According to r2SCAN+U shifted to the HSE06 gap, SnWF$_5$ (space group C2/c, #15) has a zero-frequency electronic refractive index of 1.79, an electronic contribution to the dielectric constant of 3.19, a n at 589 nm of 1.84, a birefringence Δn at long wavelengths of 0.063, a refractive-index anisotropy at 589 nm of 0.078 and an Abbe number V$_d$ of 20.

At the r2SCAN shifted to the HSE06 gap level, LiLaAmSbO$_6$ (space group P$\bar{1}$, #2) shows a zero-frequency electronic refractive index of 1.95, an electronic contribution to the dielectric constant of 3.79, a n at 589 nm of 1.98, a birefringence Δn at long wavelengths of 0.020, a refractive-index anisotropy at 589 nm of 0.030 and an Abbe number V$_d$ of 31.

According to r2SCAN shifted to the HSE06 gap, K$_3$Ge(OH)S$_3$·H$_2$O (space group P$\bar{1}$, #2) has a zero-frequency electronic refractive index of 1.81, an electronic contribution to the dielectric constant of 3.27, a n at 589 nm of 1.85, a birefringence Δn at long wavelengths of 0.116, a refractive-index anisotropy at 589 nm of 0.132 and an Abbe number V$_d$ of 26.

According to r2SCAN shifted to the HSE06 gap, Ba2OsOF6 (space group Cc) has a zero-frequency electronic refractive index of 2.17, an electronic contribution to the dielectric constant of 4.71, a birefringence Δn at long wavelengths of 1.349, a refractive-index anisotropy at 589 nm of 2.790, an E$_{onset}$ (direct absorption, α = 1/μm) of 2.45 eV and a theoretical absorption onset relative to the band gap of 0.01 eV.

According to r2SCAN shifted to the HSE06 gap, LaCuSnSe$_2$S (space group Cmcm, #63) has a zero-frequency electronic refractive index of 3.10, an electronic contribution to the dielectric constant of 9.58, a n at 589 nm of 3.71, a birefringence Δn at long wavelengths of 0.217, a refractive-index anisotropy at 589 nm of 0.386 and an E$_{onset}$ (direct absorption, α = 1/μm) of 2.07 eV.

According to r2SCAN shifted to the HSE06 gap, TiFeRuSn (space group F$\bar{4}$3m, #216) has a zero-frequency electronic refractive index of 6.02, an electronic contribution to the dielectric constant of 36.3, a n at 589 nm of 4.21, an E$_{onset}$ (direct absorption, α = 1/μm) of 0.35 eV, a theoretical absorption onset relative to the band gap of 0.27 eV and an E$_{onset}$ (direct absorption, α = 10/μm) of 0.99 eV.

At the r2SCAN+rVV10 shifted to the HSE06 gap level, BiAsO3 (space group P21/c) shows a zero-frequency electronic refractive index of 2.23, an electronic contribution to the dielectric constant of 4.99, a n at 589 nm of 2.32, a birefringence Δn at long wavelengths of 0.027, a refractive-index anisotropy at 589 nm of 0.038 and an Abbe number V$_d$ of 21.

According to r2SCAN+rVV10 shifted to the HSE06 gap, MgMnGa$_4$Se$_8$ (space group C2, #5) has a zero-frequency electronic refractive index of 2.49, an electronic contribution to the dielectric constant of 6.18, a n at 589 nm of 2.65, a birefringence Δn at long wavelengths of 0.002, a refractive-index anisotropy at 589 nm of 0.005 and an Abbe number V$_d$ of 11.

At the r2SCAN shifted to the HSE06 gap level, Ga$_2$SiS (space group I$\bar{4}$2d, #122) shows a zero-frequency electronic refractive index of 3.10, an electronic contribution to the dielectric constant of 9.61, a n at 589 nm of 3.63, a birefringence Δn at long wavelengths of 0.095, a refractive-index anisotropy at 589 nm of 0.240 and an E$_{onset}$ (direct absorption, α = 1/μm) of 2.28 eV.

At the r2SCAN shifted to the HSE06 gap level, Bi$_2$CuPtO$_6$ (space group P2$_1$/c, #14) shows a zero-frequency electronic refractive index of 2.67, an electronic contribution to the dielectric constant of 7.11, a n at 589 nm of 3.26, a birefringence Δn at long wavelengths of 0.342, a refractive-index anisotropy at 589 nm of 0.747 and an E$_{onset}$ (direct absorption, α = 1/μm) of 2.05 eV.

At the r2SCAN shifted to the HSE06 gap level, Ca$_2$SeS (space group R$\bar{3}$m, #166) shows a zero-frequency electronic refractive index of 2.18, an electronic contribution to the dielectric constant of 4.76, a n at 589 nm of 2.27, a birefringence Δn at long wavelengths of 0.002, a refractive-index anisotropy at 589 nm of 0.001 and an Abbe number V$_d$ of 18.

According to r2SCAN+rVV10 shifted to the HSE06 gap, NbO$_2$Br (space group Pnma, #62) has a zero-frequency electronic refractive index of 2.30, an electronic contribution to the dielectric constant of 5.29, a n at 589 nm of 2.43, a birefringence Δn at long wavelengths of 0.072, a refractive-index anisotropy at 589 nm of 0.077 and an Abbe number V$_d$ of 12.

At the r2SCAN+rVV10 shifted to the HSE06 gap level, Li$_3$BiBr$_6$ (space group C2, #5) shows a zero-frequency electronic refractive index of 2.07, an electronic contribution to the dielectric constant of 4.30, a n at 589 nm of 2.16, a birefringence Δn at long wavelengths of 0.047, a refractive-index anisotropy at 589 nm of 0.054 and an Abbe number V$_d$ of 16.

According to r2SCAN shifted to the HSE06 gap, RbNiPaS$_3$ (space group Cmcm, #63) has a zero-frequency electronic refractive index of 2.78, an electronic contribution to the dielectric constant of 7.73, a n at 589 nm of 3.47, a birefringence Δn at long wavelengths of 0.801, a refractive-index anisotropy at 589 nm of 1.456 and an E$_{onset}$ (direct absorption, α = 1/μm) of 1.58 eV.

At the r2SCAN+U shifted to the HSE06 gap level, GdCrSO$_6$ (space group P$\bar{3}$1c, #163) shows a zero-frequency electronic refractive index of 1.97, an electronic contribution to the dielectric constant of 3.88, a n at 589 nm of 2.00, a birefringence Δn at long wavelengths of 0.076, a refractive-index anisotropy at 589 nm of 0.084 and an Abbe number V$_d$ of 41.

According to r2SCAN+U shifted to the HSE06 gap, CaBi$_2$FeO$_6$ (space group R3, #146) has a zero-frequency electronic refractive index of 2.56, an electronic contribution to the dielectric constant of 6.56, a n at 589 nm of 2.51, a birefringence Δn at long wavelengths of 0.167, a refractive-index anisotropy at 589 nm of 0.346 and an E$_{onset}$ (direct absorption, α = 1/μm) of 1.13 eV.